Relaxed structures from a DFT study of C on Ga's site at the As core of the Lomer edge dislocation in GaAs (F-43m)

They can include metastable forms and reference structures, such as a clean host or a free molecule. Learned potentials proposed many of the starting structures, and made any amorphous part.

The defect in the dipole's cell (As280CGa279, charge +1), relaxed in r2SCAN:
560
Lattice="19.9079 -20.1493 -2.0116 19.9108 20.1493 1.9971 0 0 16.0337" pbc="T T T"
Ga 19.961 -17.998 -0.011
As 22.054 -16.561 -0.014
As 18.086 -16.501 -0.012
Ga 20.451 -12.25 -0.013
Ga 24.439 -12.287 -0.016
Ga 16.553 -12.147 -0.011
Ga 12.635 -11.985 -0.008
As 26.513 -10.89 -0.017
As 18.537 -10.756 -0.011
As 22.46 -10.813 -0.013
As 10.618 -10.676 -0.005
As 14.641 -10.681 -0.011
Ga 8.622 -6.677 -0.001
Ga 12.601 -6.678 -0.01
Ga 16.507 -6.567 -0.011
Ga 20.379 -6.48 -0.011
Ga 24.391 -6.467 -0.01
Ga 28.471 -6.37 0.042
Ga 32.583 -6.37 0.042
As 10.616 -5.367 -0.004
As 6.718 -5.227 -0.001
As 14.51 -5.227 -0.007
As 18.361 -5.038 -0.008
As 22.32 -5.027 -0.006
As 26.35 -4.965 0.013
As 34.702 -4.966 0.011
Ga 9.39 -1.243 -0.006
Ga 11.823 -1.246 -0.002
Ga 5.552 -0.822 -0.004
Ga 15.668 -0.823 -0.006
Ga 1.548 -0.739 -0.004
Ga 19.682 -0.739 -0.007
Ga 23.714 -0.69 -0.005
Ga 37.341 -0.689 -0.013
Ga 27.78 -0.656 0.055
Ga 33.277 -0.656 0.053
As 30.526 -4.815 0.293
As 19.57 -19.395 1.995
Ga 18.302 -15.093 1.993
Ga 22.267 -15.14 1.992
As 20.336 -13.67 1.992
As 24.353 -13.738 1.991
As 16.477 -13.522 1.993
Ga 18.541 -9.365 1.993
Ga 22.463 -9.369 1.992
Ga 26.49 -9.414 1.993
Ga 10.615 -9.335 1.999
Ga 14.635 -9.337 1.993
As 8.607 -8.017 2.003
As 12.628 -8.019 1.996
As 16.585 -7.935 1.995
As 20.476 -7.902 1.994
As 24.466 -7.932 1.993
As 28.498 -7.914 1.993
Ga 10.603 -4.037 1.999
Ga 6.837 -3.867 2.005
Ga 14.379 -3.868 1.995
Ga 18.148 -3.627 1.996
Ga 22.102 -3.594 1.995
C 30.524 -3.635 1.993
Ga 26.179 -3.457 1.994
Ga 34.873 -3.456 1.991
As 8.785 -2.519 1.996
As 12.434 -2.52 2.006
As 5.121 -2.213 2
As 16.102 -2.212 2
As 20.025 -2.142 1.998
As 24.002 -2.107 1.996
As 28.204 -2.092 1.995
As 32.847 -2.092 1.99
As 37.049 -2.106 1.988
Ga 8.188 1.909 1.997
Ga 13.031 1.907 2.004
Ga 4.063 2.101 1.999
Ga 17.164 2.097 2.001
Ga 21.181 2.149 1.999
Ga 25.113 2.21 1.997
Ga 35.943 2.211 1.987
Ga 28.797 2.661 1.993
Ga 32.258 2.66 1.991
As 10.614 3.106 2
As 6.248 3.467 1.996
As 14.98 3.46 2.005
As 19.087 3.583 2.003
As 23.058 3.645 2
As 26.774 3.923 1.995
As 34.281 3.923 1.989
As 30.527 4.265 1.992
Ga 8.604 7.718 1.999
Ga 12.63 7.718 2
Ga 16.702 7.858 2
Ga 20.691 7.895 2.002
Ga 24.591 8.002 1.998
Ga 28.511 8.164 1.994
As 10.618 9.239 1.996
As 14.63 9.257 1.996
As 18.681 9.331 2.002
As 22.606 9.39 2
As 26.505 9.469 1.998
Ga 24.631 13.58 1.999
Ga 16.755 13.682 2.001
Ga 20.763 13.668 1.998
As 18.822 15.121 2
As 22.779 15.108 1.997
As 30.525 -4.815 3.693
Ga 28.47 -6.369 3.944
Ga 32.583 -6.369 3.943
Ga 27.78 -0.656 3.934
Ga 33.277 -0.656 3.928
Ga 19.958 -18 3.999
As 22.051 -16.562 3.997
As 18.081 -16.505 3.999
Ga 20.45 -12.25 3.997
Ga 24.438 -12.287 3.999
Ga 16.552 -12.147 3.997
Ga 12.634 -11.986 4
As 26.513 -10.89 4.002
As 18.536 -10.757 3.998
As 22.46 -10.814 3.997
As 10.618 -10.676 4.003
As 14.64 -10.681 3.998
Ga 8.622 -6.677 4.008
Ga 12.601 -6.678 3.999
Ga 16.507 -6.567 3.999
Ga 20.378 -6.48 3.999
Ga 24.39 -6.467 3.996
As 10.616 -5.367 4.005
As 6.718 -5.227 4.008
As 14.51 -5.227 4.002
As 18.361 -5.038 4
As 22.32 -5.027 3.997
As 26.35 -4.965 3.975
As 34.702 -4.966 3.972
Ga 9.391 -1.243 4.004
Ga 11.823 -1.246 4.008
Ga 5.552 -0.822 4.006
Ga 15.668 -0.822 4.005
Ga 1.548 -0.739 4.006
Ga 19.682 -0.739 4.003
Ga 23.714 -0.69 3.998
Ga 37.341 -0.689 3.989
As 7.748 0.526 4.001
As 13.477 0.522 4.011
As 3.683 0.699 4.004
As 17.546 0.695 4.007
As 21.572 0.753 4.005
As 25.601 0.83 3.999
As 35.454 0.832 3.989
As 29.28 1.305 3.985
As 31.776 1.305 3.984
Ga 10.616 4.636 4.005
Ga 6.41 4.91 4.003
Ga 14.819 4.906 4.008
Ga 18.872 5.005 4.007
Ga 22.842 5.054 4.005
Ga 26.682 5.295 3.997
Ga 34.375 5.295 3.991
Ga 30.529 5.564 3.994
As 8.585 6.213 4.004
As 12.648 6.212 4.006
As 16.787 6.405 4.009
As 20.806 6.474 4.008
As 24.668 6.627 4.003
As 28.52 6.831 3.998
As 32.537 6.831 3.993
Ga 10.619 10.732 4.005
Ga 14.655 10.734 4.006
Ga 18.68 10.777 4.006
Ga 22.601 10.783 4.005
Ga 26.507 10.813 4.003
As 12.647 12.235 4.005
As 16.677 12.215 4.004
As 20.666 12.244 4.004
As 24.558 12.212 4.003
Ga 22.987 16.521 4.001
Ga 19.04 16.556 4.001
As 21.114 18.007 3.998
Ga 30.53 -3.345 5.828
As 19.551 -19.402 6.001
Ga 18.298 -15.096 6.003
Ga 22.265 -15.141 6.002
As 20.334 -13.671 6.002
As 24.352 -13.738 6.003
As 16.475 -13.523 6.002
Ga 18.541 -9.365 6.002
Ga 22.467 -9.367 6.001
Ga 26.515 -9.38 5.995
Ga 30.527 -9.385 5.995
Ga 10.615 -9.335 6.008
Ga 14.635 -9.337 6.003
As 8.607 -8.018 6.012
As 12.628 -8.019 6.005
As 16.585 -7.935 6.004
As 20.478 -7.902 6.003
As 24.47 -7.926 6
As 28.521 -7.851 5.979
Ga 10.604 -4.036 6.008
Ga 6.832 -3.866 6.014
Ga 14.385 -3.866 6.004
Ga 18.164 -3.627 6.004
Ga 22.139 -3.596 6
Ga 26.232 -3.526 5.989
Ga 34.823 -3.526 5.986
As 8.782 -2.519 6.005
As 12.436 -2.52 6.015
As 5.111 -2.215 6.008
As 16.112 -2.213 6.009
As 20.05 -2.145 6.005
As 24.061 -2.115 5.998
As 36.99 -2.115 5.99
As 28.216 -2.016 5.968
As 32.839 -2.017 5.963
Ga 8.187 1.909 6.007
Ga 13.032 1.906 6.014
Ga 4.06 2.1 6.009
Ga 17.166 2.096 6.011
Ga 21.184 2.147 6.009
Ga 25.121 2.205 6.002
Ga 35.936 2.206 5.992
Ga 28.794 2.656 5.98
Ga 32.261 2.656 5.979
As 10.614 3.106 6.011
As 6.246 3.466 6.007
As 14.982 3.459 6.015
As 19.09 3.582 6.014
As 23.063 3.642 6.011
As 26.775 3.923 6
As 34.28 3.923 5.995
As 30.527 4.259 5.993
Ga 8.604 7.718 6.01
Ga 12.631 7.718 6.012
Ga 16.703 7.858 6.015
Ga 20.692 7.895 6.012
Ga 24.592 8.002 6.007
Ga 28.511 8.164 6.002
As 10.618 9.239 6.014
As 14.63 9.257 6.015
As 18.682 9.331 6.012
As 22.607 9.39 6.009
As 26.506 9.469 6.007
Ga 24.632 13.58 6.009
Ga 16.755 13.682 6.007
Ga 20.764 13.668 6.009
As 18.823 15.121 6.003
As 22.779 15.108 6.005
As 30.527 -4.829 7.925
Ga 19.949 -18.005 8.006
As 22.045 -16.565 8.005
As 18.072 -16.513 8.005
Ga 24.446 -12.276 8.003
Ga 20.451 -12.249 8.005
Ga 16.551 -12.148 8.006
Ga 12.633 -11.989 8.009
As 26.522 -10.872 8.003
As 18.536 -10.757 8.006
As 22.462 -10.811 8.005
As 10.618 -10.677 8.012
As 14.639 -10.683 8.007
Ga 8.622 -6.676 8.016
Ga 12.601 -6.677 8.007
Ga 16.509 -6.566 8.006
Ga 20.382 -6.478 8.006
Ga 24.392 -6.465 8.004
Ga 28.486 -6.364 7.991
Ga 32.569 -6.365 7.99
As 10.616 -5.367 8.013
As 6.717 -5.227 8.016
As 14.511 -5.226 8.01
As 18.365 -5.037 8.008
As 22.326 -5.025 8.006
As 26.364 -4.971 8.001
As 34.689 -4.972 7.999
Ga 9.39 -1.243 8.012
Ga 11.824 -1.245 8.016
Ga 5.545 -0.824 8.014
Ga 15.675 -0.823 8.013
Ga 1.534 -0.742 8.013
Ga 19.696 -0.743 8.01
Ga 23.739 -0.703 8.005
Ga 37.316 -0.702 7.997
Ga 27.834 -0.637 7.992
Ga 33.223 -0.637 7.988
As 7.743 0.524 8.009
As 13.48 0.52 8.02
As 3.673 0.696 8.012
As 17.555 0.692 8.015
As 21.59 0.746 8.011
As 25.629 0.817 8.005
As 35.426 0.817 7.995
As 29.284 1.338 8.001
As 31.771 1.337 7.999
Ga 10.616 4.637 8.015
Ga 6.41 4.911 8.012
Ga 14.819 4.907 8.018
Ga 18.874 5.004 8.018
Ga 22.845 5.051 8.015
Ga 26.683 5.294 8.004
Ga 34.373 5.294 7.998
Ga 30.528 5.559 7.998
As 8.585 6.214 8.016
As 12.648 6.213 8.018
As 16.788 6.405 8.021
As 20.808 6.473 8.017
As 24.67 6.626 8.011
As 28.522 6.829 8.005
As 32.534 6.829 8.001
Ga 14.63 10.769 8.007
Ga 18.676 10.779 8.014
Ga 22.601 10.782 8.014
Ga 26.507 10.813 8.012
As 16.674 12.221 8.011
As 20.664 12.244 8.012
As 24.557 12.212 8.012
As 12.623 12.297 7.99
Ga 22.972 16.521 8.009
Ga 19.005 16.554 8.006
As 21.09 18.003 8.005
As 19.551 -19.402 10.011
Ga 18.298 -15.096 10.007
Ga 22.268 -15.138 10.007
As 20.334 -13.671 10.007
As 24.356 -13.733 10.006
As 16.475 -13.523 10.011
Ga 18.543 -9.363 10.009
Ga 22.469 -9.365 10.009
Ga 26.517 -9.379 10.009
Ga 30.527 -9.387 10.01
Ga 10.615 -9.335 10.015
Ga 14.636 -9.337 10.009
As 8.606 -8.018 10.02
As 12.628 -8.019 10.012
As 16.586 -7.935 10.011
As 20.48 -7.9 10.01
As 24.473 -7.924 10.01
As 28.522 -7.854 10.01
Ga 10.604 -4.036 10.016
Ga 6.831 -3.866 10.022
Ga 14.386 -3.865 10.012
Ga 18.167 -3.627 10.013
Ga 22.141 -3.597 10.012
Ga 26.231 -3.524 10.011
Ga 34.825 -3.524 10.008
Ga 30.53 -3.373 10.009
As 8.782 -2.52 10.013
As 12.436 -2.521 10.023
As 5.109 -2.215 10.017
As 16.114 -2.214 10.017
As 20.053 -2.146 10.015
As 24.065 -2.116 10.013
As 36.987 -2.117 10.005
As 28.229 -2.026 10.011
As 32.827 -2.026 10.007
Ga 8.184 1.908 10.015
Ga 13.034 1.906 10.021
Ga 4.056 2.098 10.017
Ga 17.171 2.095 10.019
Ga 21.192 2.142 10.016
Ga 25.135 2.195 10.014
Ga 35.921 2.196 10.004
Ga 28.795 2.668 10.01
Ga 32.261 2.668 10.008
As 10.614 3.105 10.019
As 6.243 3.465 10.015
As 14.984 3.459 10.024
As 19.095 3.579 10.021
As 23.072 3.635 10.018
As 26.774 3.928 10.012
As 34.281 3.927 10.006
As 30.527 4.268 10.009
Ga 8.607 7.729 10.016
Ga 12.628 7.729 10.018
Ga 16.695 7.869 10.02
Ga 20.69 7.897 10.019
Ga 24.593 8.001 10.016
Ga 28.513 8.16 10.011
As 10.618 9.256 10.014
As 14.621 9.275 10.016
As 18.68 9.333 10.019
As 22.607 9.389 10.018
As 26.507 9.467 10.015
Ga 24.629 13.581 10.017
Ga 16.754 13.683 10.015
Ga 20.76 13.67 10.015
As 18.817 15.123 10.012
As 22.776 15.109 10.013
Ga 19.958 -18 12.012
As 22.051 -16.562 12.009
As 18.081 -16.505 12.011
Ga 24.446 -12.277 12.011
Ga 20.452 -12.25 12.011
Ga 16.553 -12.147 12.014
Ga 12.634 -11.986 12.018
As 26.522 -10.872 12.015
As 18.537 -10.756 12.013
As 22.462 -10.811 12.011
As 10.618 -10.676 12.02
As 14.641 -10.681 12.014
Ga 8.622 -6.676 12.024
Ga 12.602 -6.678 12.015
Ga 16.51 -6.566 12.014
Ga 20.382 -6.478 12.015
Ga 24.392 -6.465 12.016
Ga 28.486 -6.364 12.029
Ga 32.568 -6.365 12.029
As 10.615 -5.367 12.021
As 6.717 -5.228 12.024
As 14.511 -5.227 12.018
As 18.365 -5.038 12.017
As 22.326 -5.025 12.018
As 26.364 -4.971 12.02
As 34.689 -4.972 12.018
Ga 9.39 -1.243 12.02
Ga 11.824 -1.245 12.024
Ga 5.545 -0.824 12.022
Ga 15.675 -0.824 12.02
Ga 1.534 -0.743 12.023
Ga 19.696 -0.743 12.02
Ga 23.739 -0.703 12.021
Ga 37.316 -0.702 12.014
Ga 27.834 -0.637 12.03
Ga 33.223 -0.637 12.027
As 7.743 0.524 12.017
As 13.48 0.52 12.027
As 3.673 0.695 12.02
As 17.555 0.692 12.023
As 21.59 0.745 12.021
As 25.629 0.816 12.023
As 35.425 0.817 12.013
As 29.284 1.338 12.018
As 31.771 1.337 12.017
Ga 10.615 4.64 12.021
Ga 6.411 4.914 12.018
Ga 14.817 4.91 12.024
Ga 18.871 5.007 12.023
Ga 22.844 5.051 12.019
Ga 26.683 5.294 12.02
Ga 34.373 5.294 12.013
Ga 30.528 5.558 12.02
As 8.586 6.22 12.02
As 12.646 6.219 12.022
As 16.784 6.41 12.024
As 20.807 6.473 12.022
As 24.669 6.625 12.02
As 28.522 6.829 12.017
As 32.534 6.829 12.012
Ga 14.628 10.769 12.022
Ga 18.674 10.781 12.022
Ga 22.599 10.783 12.021
Ga 26.506 10.813 12.019
As 16.671 12.223 12.021
As 20.662 12.245 12.02
As 24.556 12.212 12.02
As 12.622 12.295 12.021
Ga 22.969 16.521 12.018
Ga 19.002 16.552 12.018
As 21.086 18.002 12.015
As 30.527 -4.83 12.094
As 19.569 -19.395 14.017
Ga 18.302 -15.093 14.016
Ga 22.267 -15.14 14.014
As 20.336 -13.67 14.015
As 24.354 -13.738 14.012
As 16.477 -13.522 14.018
Ga 18.542 -9.365 14.017
Ga 22.467 -9.368 14.017
Ga 26.514 -9.38 14.024
Ga 30.526 -9.386 14.024
Ga 10.615 -9.335 14.024
Ga 14.636 -9.337 14.018
As 8.606 -8.018 14.028
As 12.628 -8.019 14.02
As 16.585 -7.935 14.019
As 20.478 -7.902 14.018
As 24.47 -7.927 14.02
As 28.521 -7.852 14.04
Ga 10.604 -4.036 14.024
Ga 6.832 -3.866 14.03
Ga 14.385 -3.866 14.02
Ga 18.164 -3.627 14.021
Ga 22.139 -3.596 14.024
Ga 26.233 -3.526 14.033
Ga 34.823 -3.527 14.03
As 8.782 -2.52 14.021
As 12.436 -2.521 14.031
As 5.111 -2.215 14.026
As 16.112 -2.214 14.026
As 20.05 -2.146 14.025
As 24.062 -2.115 14.028
As 36.99 -2.116 14.021
Ga 8.187 1.909 14.021
Ga 13.032 1.907 14.028
Ga 4.06 2.1 14.023
Ga 17.166 2.096 14.025
Ga 21.184 2.147 14.022
Ga 25.12 2.205 14.026
Ga 35.936 2.206 14.016
Ga 28.794 2.656 14.039
Ga 32.261 2.656 14.037
As 10.614 3.106 14.024
As 6.246 3.467 14.02
As 14.981 3.46 14.029
As 19.089 3.582 14.026
As 23.062 3.642 14.023
As 26.775 3.923 14.023
As 34.28 3.923 14.017
As 30.527 4.259 14.025
Ga 8.607 7.729 14.025
Ga 12.627 7.728 14.026
Ga 16.695 7.869 14.028
Ga 20.69 7.896 14.026
Ga 24.591 8.002 14.024
Ga 28.511 8.164 14.02
As 10.617 9.256 14.028
As 14.621 9.275 14.028
As 18.68 9.333 14.026
As 22.605 9.39 14.025
As 26.505 9.468 14.023
Ga 24.629 13.581 14.024
Ga 16.754 13.683 14.026
Ga 20.76 13.669 14.025
As 18.817 15.122 14.024
As 22.776 15.109 14.022
As 28.217 -2.016 14.054
As 32.839 -2.017 14.051
Ga 30.53 -3.345 14.191
As 7.747 0.526 16.025
As 13.476 0.521 16.035
As 3.682 0.699 16.027
As 17.546 0.695 16.031
As 21.572 0.752 16.027
As 25.602 0.83 16.029
As 35.454 0.831 16.02
As 29.279 1.305 16.034
As 31.775 1.305 16.033
Ga 10.616 4.637 16.028
Ga 6.411 4.911 16.025
Ga 14.818 4.907 16.032
Ga 18.872 5.005 16.03
Ga 22.842 5.054 16.028
Ga 26.681 5.295 16.027
Ga 34.375 5.295 16.02
Ga 30.528 5.564 16.024
As 8.585 6.215 16.026
As 12.647 6.214 16.028
As 16.786 6.405 16.029
As 20.806 6.474 16.031
As 24.668 6.627 16.028
As 28.52 6.831 16.024
As 32.537 6.831 16.019
Ga 14.63 10.768 16.037
Ga 18.676 10.779 16.031
Ga 22.6 10.783 16.029
Ga 26.506 10.813 16.027
As 16.674 12.221 16.031
As 20.664 12.244 16.028
As 24.557 12.212 16.028
Ga 22.972 16.521 16.027
Ga 19.004 16.553 16.03
As 21.09 18.003 16.025
As 12.623 12.297 16.052
